r2SCAN on r2SCAN+rVV10 geometries run on pristine Ir(111), Ga atom (in C2H6Ga; bonded to 2 C, and to 3 Ir of the surface) of the adsorbed product of the step GaMe3 → GaMe2* + Me*, at a coverage of 0.98/nm² (remark: the product may have lower forms) finished: Bader charge on Ga in the ground state = 1.03 e, atoms-in-molecules (AIM) charge on Ga with the core vacancy present and its charge counted = 1.11 e, increase in the adsorbate's Bader electron population with the core hole (an overestimate of the charge transfer) = 0.86
r²SCAN run on zincblende GaAs, O at an interstitial site, charge state -2 finished: average Bader charge of 4 Ga atoms 2.1 Å from the defect center = 0.88 e, average Bader charge of 6 As atoms 3.0 Å from the defect center = -0.67 e, average Bader charge of 5 Ga atoms 4.8 Å from the defect center = 0.66 e
r²SCAN run on hexagonal GaN, O substituting for N adjacent to Sn substituting for Ga, charge 0, atom: Ga with 1 O at 1.91 Å and 3 N at 1.94 to 1.95 Å, 1.9 Å from the defect finished: ground-state Bader charge of Ga = 1.64 e, Ga Bader charge variation ΔQ with respect to the perfect lattice = 0.03 e
r²SCAN run on beta-Ga2O3 in C2/m, No. 12, C substituting for O adjacent to H at an interstitial site, +1 charge state, on the oxygen site with 3 gallium neighbors between 1.84 and 1.94 Å finished: Bader charge of one Ga atom 1.4 Å from the defect center = 1.68 e, Bader charge of one O atom 1.7 Å from the defect center = -1.33 e, Bader charge of one O atom 2.0 Å from the defect center = -1.15 e, Bader charge of one O atom 2.2 Å from the defect center = -1.30 e, Bader charge of one Ga atom 2.2 Å from the defect center = 1.89 e, Bader charge of one O atom 2.3 Å from the defect center = -1.30 e